Q: What does DFT (PBEsol) give for CrB-type tantalum monoboride?
A: The electronic density of states near the Fermi level (within about 0.2 eV) is 0.219 states/eV per atom.

Task: estimate the r2SCAN meta-GGA result for the (001) face of Cu6Zn5Ge (P2/m) (19.1 Å slab).
Answer: electronic density of states near the Fermi level (within about 0.2 eV) 0.276 states/eV per atom

Task: estimate the r2SCAN+rVV10 result for the (110) surface of Zr3Pd2In (P4/mmm) (4.4 Å film).
Answer: electronic density of states near the Fermi level (within about 0.2 eV) 1.339 states/eV per atom

Task: estimate the DFT (PBEsol) result for the (100) face of SrCa2Zn2 (I4/mmm) (9.8 Å slab).
Answer: electronic density of states near the Fermi level (within about 0.2 eV) 0.891 states/eV per atom

Task: estimate the HSE03 result for the (110) face of CoNi2Sn4 (C2/m) (3.8 Å slab).
Answer: electronic density of states near the Fermi level (within about 0.2 eV) 0.395 states/eV per atom, spin polarisation of the electronic states near the Fermi level -10.72 % and maximum local spin moment 2.027 μB

Task: estimate the r2SCAN+SOC result for the (010) face of TaW2Mo (Immm) (4.5 Å slab).
Answer: electronic density of states near the Fermi level (within about 0.2 eV) 1.074 states/eV per atom

Q: What does r2SCAN+SOC give for the (10-10) face of LaIrSn (P-62m) (12.9 Å slab)?
A: The electronic density of states near the Fermi level (within about 0.2 eV) is 0.714 states/eV per atom.

Q: What does DFT (PBEsol) give for the (11-20) face of Zr3N (R-3c) (14.0 Å slab)?
A: The electronic density of states near the Fermi level (within about 0.2 eV) is 0.861 states/eV per atom.

Task: estimate the DFT-LDA result for the (100) surface of YRhAu2 (I4/mmm) (8.0 Å film).
Answer: electronic density of states near the Fermi level (within about 0.2 eV) 0.530 states/eV per atom

Task: estimate the rev-vdW-DF2 result for the (001) face of Ti3Nb2 (I4/mmm) (14.5 Å slab).
Answer: electronic density of states near the Fermi level (within about 0.2 eV) 1.761 states/eV per atom

Task: estimate the WC result for the (001) surface of In2BiTe (Cmcm) (12.3 Å film) (remark: doubtful).
Answer: electronic density of states near the Fermi level (within about 0.2 eV) 0.209 states/eV per atom

Task: estimate the r2SCAN meta-GGA result for a 2D slab of ZrSnS2Te2 (Pm) (2-layer).
Answer: electronic density of states near the Fermi level (within about 0.2 eV) 0.252 states/eV per atom

Task: estimate the optB88-vdW result for Nb5In2 (C2/m).
Answer: electronic density of states near the Fermi level (within about 0.2 eV) 0.910 states/eV per atom

Q: What does DFT (PBEsol) give for the (110) face of W3Mo4 (C2/m) (8.6 Å slab)?
A: The electronic density of states near the Fermi level (within about 0.2 eV) is 0.842 states/eV per atom.

Q: What does DFT (PBEsol) give for the (001) surface of LaPtAl (Pnma) (3.9 Å film)?
A: The electronic density of states near the Fermi level (within about 0.2 eV) is 0.808 states/eV per atom.

Q: What does r2SCAN+SOC give for Ca2Pd2Au3 (C2/m)?
A: The electronic density of states near the Fermi level (within about 0.2 eV) is 0.330 states/eV per atom.

Q: What does vdW-DF3-opt1 give for the (110) face of RuRhAlSi (F-43m) (4.2 Å slab) (remark: doubtful)?
A: The electronic density of states near the Fermi level (within about 0.2 eV) is 0.730 states/eV per atom.

Task: estimate the r2SCAN meta-GGA result for CdHg2Te3 (F222).
Answer: electronic density of states near the Fermi level (within about 0.2 eV) 0.395 states/eV per atom

Task: estimate the r2SCAN meta-GGA result for the (100) face of ScMo5 (C2/m) (19.1 Å slab).
Answer: electronic density of states near the Fermi level (within about 0.2 eV) 0.798 states/eV per atom

Task: estimate the r2SCAN meta-GGA result for Rh3In (I4/mmm).
Answer: electronic density of states near the Fermi level (within about 0.2 eV) 0.959 states/eV per atom and ⟨vF⟩ 1.986 10⁵ m/s

Q: What does r2SCAN+rVV10 give for Ni2AuIn2 (P4/mbm)?
A: The electronic density of states near the Fermi level (within about 0.2 eV) is 0.512 states/eV per atom.

Q: What does r2SCAN meta-GGA give for the (010) surface of Ca6AuZn5 (Cmmm) (15.3 Å film)?
A: The electronic density of states near the Fermi level (within about 0.2 eV) is 0.707 states/eV per atom.

Q: What does HSE06 hybrid DFT give for the (100) surface of Pt4Pd3 (Immm) (4.1 Å film)?
A: The electronic density of states near the Fermi level (within about 0.2 eV) is 1.355 states/eV per atom.

Q: What does HSE06 hybrid DFT give for the (10-10) surface of CrGe (P6/mmm) (10.0 Å film)?
A: The electronic density of states near the Fermi level (within about 0.2 eV) is 0.346 states/eV per atom.

Task: estimate the r2SCAN+SOC result for the (010) face of Ca3Ir2Ge4 (C2/m) (8.6 Å slab).
Answer: electronic density of states near the Fermi level (within about 0.2 eV) 0.385 states/eV per atom

Q: What does HSE06 hybrid DFT give for a thin (010)-oriented layer of FeCo2B (t ≈ 10 Å, outermost Co atoms replaced with Mn)?
A: The electronic density of states near the Fermi level (within about 0.2 eV) is 0.256 states/eV per atom, the spin polarisation of the electronic states near the Fermi level is -14.74 % and the maximum local spin moment is 3.849 μB.

Q: What does HSE06 hybrid DFT give for SrIn5 (P6/mmm)?
A: The electronic density of states near the Fermi level (within about 0.2 eV) is 0.436 states/eV per atom.

Q: What does BEEF-vdW give for D019 Ni3In?
A: The electronic density of states near the Fermi level (within about 0.2 eV) is 1.081 states/eV per atom, the spin polarisation of the electronic states near the Fermi level is -42.87 % and the maximum local spin moment is 0.172 μB.

Task: estimate the r2SCAN meta-GGA result for the (11-20) face of BaPdGe2 (R-3m) (6.4 Å slab) (remark: doubtful).
Answer: electronic density of states near the Fermi level (within about 0.2 eV) 0.500 states/eV per atom

Task: estimate the HSE06 hybrid DFT result for a thin (001)-oriented layer of Pd4Au5 (t_film ≈ 12 Å, surface ∥ parent {100}_cubic, outermost Au → Zn).
Answer: electronic density of states near the Fermi level (within about 0.2 eV) 0.267 states/eV per atom

Q: What does EV93 give for Cd4SnSe5 (I4/mmm)?
A: The electronic density of states near the Fermi level (within about 0.2 eV) is 0.124 states/eV per atom.

Q: What does r2SCAN+rVV10 give for MgTi2Mo (P4/mmm)?
A: The electronic density of states near the Fermi level (within about 0.2 eV) is 0.958 states/eV per atom and the ⟨vF⟩ is 2.693 10⁵ m/s.